Crystal; Case; Method; Remark; ¹⁷O NMR quadrupolar coupling parameter C_Q [MHz]
amorphous InGaZnO4; "O atom (bonded to 1 Ga and 3 Zn; 2.77 Å from the defect) at interstitial H (charge -1; as a hydroxyl; nearest metals Zn at 2.4 Å, Zn at 2.4 Å, Zn at 2.4 Å, Zn at 2.9 Å and Zn at 3.0 Å)"; LAK on r²SCAN geometries; "such values missed their lab check; a learned potential made the glass; metals trap two of the electrons, and in HSE06 such forms are almost never as stable as charge +1; includes a lasting rearrangement of the glass"; 2.96